When the chromium-carbon pair (Cr(i)–C(Si)) in diamond cubic Si in No. 227 (charge 0, Cs symmetry) is calculated with HSE06 at r2SCAN's lattice (remark: further local modes may be missing), the ⟨d(C–Si)⟩ (defect C, 3 neighbors, 64-site cell, 1 k-point) is 1.937 Å.
When SiPh(OMe)3 adsorbed on β-Si3N4(0001) with 6.0 NH2 and 6.0 NH per nm² (coverage 0.67 per nm², intact) is calculated with HSE06-D3//r2SCAN+rVV10 (remark: not checked against measurements), the adsorption energy E_ads (negative = exothermic) is -0.86 eV.
We ran RPBE at r2SCAN's lattice on the carbon-carbon pair (C(Si)–C(O)) in alpha-quartz SiO2 in No. 154 (charge +1, C1 symmetry) and found that its mean C–O distance over 2 neighbors of the defect C with the shorter nearest-O distance is 1.295 Å and its C–O bond length (3rd shortest at the defect) is 1.350 Å.
When an isolated pair of neutral Rb and Tc atoms (lowest electronic state found, head-on collision, by centre-of-mass energy) is calculated with scalar-relativistic MP2 (remark: not checked against measurements), the internuclear separation at closest approach for E = 3000 eV is 0.4646 Å.
We ran ωB97M-V/SMD//B3LYP-D4 on the wet-etch step in which aqueous F⁻ breaks the Ge-Si bond of the SiGe cluster model Ge(SiH3)(OH)2-SiH3 (1 further explicit water, etchant at 1 mol/L, associative path) (remark: this method missed its lab check; with so few waters the separated reactants lie too high, so the etchant seems too reactive) and found that its relative Gibbs energy of the pre-reactive complex (25 °C, separated reactants as zero) is -3.2 kJ mol⁻¹, its ΔG of TS1 for Ge-F bond formation at 25 °C with respect to the separate reactants is 8.7 kJ mol⁻¹, its relative Gibbs energy of intermediate 1 (adduct, 25 °C, separated reactants = 0) is -5.0 kJ mol⁻¹, its Gibbs energy at 25 °C of the second transition state, where the germanium–silicon bond breaks, referenced to infinitely separated reactants is 81.6 kJ mol⁻¹, its relative free energy of the bond-cleaved second intermediate bearing a new group on its center (25 °C, sum of isolated reactants set to zero) is 78.5 kJ mol⁻¹ and its ΔG(TS3, H transfer) vs. separated reactants at 25 °C is 86.9 kJ mol⁻¹.
When solid Os(C7H8)(C6H8) (C7H8 has SMILES Cc1ccccc1, C6H8 has SMILES C1=CCCC=C1) (molecular crystal, space group P-1, 2 formula units per primitive cell, hypothetical packing copied from the Ru analogue) is calculated with r2SCAN+rVV10//rev-vdW-DF2 (remark: the same calculation in rev-vdW-DF2 missed its lab check on differences between like compounds), the electronic sublimation energy (no vibrational corrections) is 110.7 kJ mol⁻¹ and the ΔH_subl at T = 298 K is 105.0 kJ mol⁻¹.
We ran r2SCAN+rVV10//rev-vdW-DF2 on OCHCHCO(ads) on Co(0001) (remark: the same calculation in rev-vdW-DF2 missed its lab check) and found that its E_ads (negative if bound) is -2.39 eV and its formation energy referenced to gas-phase H2O, CH4 and H2 is 4.33 eV.
When Cr on Ga's site in beta-Ga2O3 in C2/m (charge +2, spin 1/2, on the Ga site with 4 O at a mean 1.84 Å, about Cs symmetry, nucleus: Ga with 6 O at 1.91 to 2.14 Å, 3.4 Å from the atom with the most spin, mean of 2 alike) is calculated with DD-PBE0 on HSE06 geometries (remark: the isotropic part lacks core polarization), the isotropic hyperfine parameter a(⁶⁹Ga) is 8.92 MHz and the ⁶⁹Ga anisotropic hyperfine parameter b (A∥ = a + 2b) is 0.45 MHz.
When surface-bound OH on the (110) facet of tungsten (1.14 nm² cell) is calculated with r2SCAN+rVV10//rev-vdW-DF2, the E_f per adsorbate at 12.3 nm⁻² (average, referenced to H2O(g) and H2(g)) is -1.39 eV, the E_f per adsorbate at 14.1 nm⁻² (average, referenced to H2O(g) and H2(g)) is -1.35 eV and the E_f per adsorbate at 14.9 nm⁻² (average, referenced to H2O(g) and H2(g)) is -1.26 eV.
When the reaction Ga* + 3 F* + HI(g) → Ga vacancy + GaF2I(g) + HF(g) at a top Ga atom (originally bonded to 5 F) on GaF3(01-12) at its fivefold site (2.01 nm² cell) is calculated with r2SCAN+rVV10 (remark: this method missed its lab check on which materials etch), the energy of the overall reaction per atom removed is 4.11 eV.
When gaseous SiCl3(NHMe)⁻ (doublet, anion of: trichloro(methylamino)silane) is calculated with ωB97X-D3(BJ), the largest angle subtended at Si by Cl and N is 108 °.
We ran rev-vdW-DF2 on the elementary step cyclo[C(CHC)CHCHCHCHCH]* + O* -> cyclo[C(CHC)CHCCHCHCH]* + OH* on the Ru(0001) surface (remark: this method missed its lab check) and found that its activation barrier with respect to the separately adsorbed reactants is 1.78 eV.
When the gas-phase dissociation RuH(CO)4 → RuH(CO)3 + CO is calculated with PBE0-D3(BJ)//ωB97X-D3(BJ) (remark: not checked against measurements), the bond dissociation energy D_0 is 1.53 eV.
When oxygen vacancy in amorphous indium–gallium–zinc oxide (In:Ga:Zn atomic ratio 1:1:2) (162-atom sample no. 7) is calculated with r2SCAN + transition-state theory (remark: a learned potential made the glass; not checked against measurements; corrected for the glass's own relaxation), the base-10 logarithm of the defect diffusivity in cm²/s at 100 °C, Fermi energy at the conduction band edge, with trapping at charge 0 is -20.5, the base-10 logarithm of the defect diffusivity in cm²/s at 200 °C, Fermi energy at the conduction band edge, with trapping at charge 0 is -16.6, the base-10 logarithm of the defect diffusivity in cm²/s at 300 °C, Fermi energy at the conduction band edge, with trapping at charge 0 is -14.1 and the base-10 logarithm of the defect diffusivity in cm²/s at 400 °C, Fermi energy at the conduction band edge, with trapping at charge 0 is -12.4.
We ran ωB97M-V//ωB97X-D3(BJ) on the gas-phase electron-impact dissociative ionization e + WO3 → WO2⁺ + O + 2e (remark: not checked against measurements) and found that its thermochemical reaction threshold ΔE(0 K) is 14.83 eV.
We ran HSE06 ΔSCF on r2SCAN geometries on Ga on In's site next to N on O's site in bixbyite In2O3 in Ia-3 (charge -1, on the In site with 6 O at 2.18 Å, atom: N with 1 Ga at 1.98 Å and 3 In at 2.11 to 2.17 Å, part of the defect) (remark: such values missed their lab check) and found that its N 1s core-level binding energy shift relative to substitutional N on the O site in charge state -1 is 0.01 eV.
We ran harmonic transition-state theory on RPBE//rev-vdW-DF2 on the reaction CH3NH2* → CH3* + NH2* on Ir(111) (remark: a stray imaginary mode, so a lower structure may lie near) and found that its log10 of the forward rate constant in s⁻¹ at 200 °C is -13.6, its log10 of the forward rate constant in s⁻¹ at 300 °C is -8.8, its log10 of the forward rate constant in s⁻¹ at 400 °C is -5.4, its log10 of the reverse reaction rate per site in s⁻¹ at unit coverages and 300 °C is -7.0 and its log10 of the probability of reaction per surface impingement from the gas at 300 °C is -20.0.
When a Zn atom (bonded to 4 O; 2.51 Å from the defect) at interstitial H (charge -1; as a hydroxyl; nearest metals Zn at 2.5 Å, Ga at 2.6 Å, In at 2.7 Å, Zn at 2.8 Å and Ga at 3.0 Å) in underdense amorphous InGaZnO4 of density 5.53 g/cm³ is calculated with HSE06 on r2SCAN geometries (remark: such values missed their lab check; a learned potential made the glass; the structure isn't a minimum in HSE06; metals trap two of the electrons, and in HSE06 such forms are almost never as stable as charge +1; includes a lasting rearrangement of the glass), the C_Q(⁶⁷Zn) is -14.2 MHz.
We ran ωB97M-V//ωB97X-D3(BJ) on gaseous MoH2F2 (name: difluorodihydridomolybdenum) (remark: a ground state's spin is unsure) and found that its energy of the rearranged cation relative to the cation at the neutral geometry is -0.71 eV and its ΔE for anion relaxation from the neutral equilibrium structure is -0.24 eV.
When gaseous InMe2(NMe2)⁻ (doublet, anion of: (dimethylamido)dimethylindium) is calculated with ωB97X-D3(BJ), the ZPE is 4.068 eV.
When the gas-phase reaction Ru(CH2CHCH2)2(cod) → Ru(cod) + CH2CHCH2CH2CHCH2 (cod: 1,5-cyclooctadiene) is calculated with PBE0-D3(BJ), the modulus of the imaginary harmonic frequency of the transition structure is 427 cm⁻¹, the shortest Ru-C distance in the transition state (breaking bond) is 2.321 Å, the longest Ru-C distance in the transition state (breaking bond) is 2.412 Å and the carbon–carbon distance in the transition state (bond being made) is 2.072 Å.
When the reaction of H2SO4 with TaO(OH)2–OTaO(OH)2 (model compound for Ta2O5) that cleaves the Ta–O linkage in aqueous solution (3 further explicit waters, etchant at 1 mol/L, its parts already together, a path on which the metal first binds the new group) is calculated with LC-ωPBE-D3(BJ)/SMD//B3LYP-D4 (remark: this method missed its lab check; the change with temperature is unreliable; the metal has fewer neighbors than in many solids, so may react far more easily than its film; the metal may hold too few waters; ωB97M-V's barriers on metals are below measured ones; forms with a further bridge, which can be much lower, were left out), the log10(k_Eyring/s⁻¹) per bond at 80 °C with 1 mol/L pre-associated etchant is 4.1 and the log10(k_Eyring/s⁻¹) per bond at 160 °C with 1 mol/L pre-associated etchant is 5.7.
We ran HSE06 (partly with r2SCAN force constants) + T-matrix and Boltzmann transport on interstitial nickel in 4H-SiC (4H polytype, neutral, 1e20 defects/cm³, 300 K, relaxation-time approximation) (remark: the same calculation in r2SCAN missed its lab check; from a small supercell, whose images affect the defect strongly) and found that its frequency below which phonons contribute 50% of κ_L is 2.7 THz and its MFP below which phonons contribute 50% of the lattice thermal conductivity is 1000 nm.
We ran r2SCAN on interstitial H near the monoclinic HfO2(001)/amorphous SiO2 interface (4.4 Å into the amorphous SiO2 from interface 2, bonded to 1 O at charge +1, bonded to 1 Si at charge -1, Fermi level at the VBM of monoclinic HfO2, against H2 molecules) (remark: one site in one model; not checked against measurements) and found that its E_f (q = 0) is 2.32 eV and its E_f (q = -1) is 4.17 eV.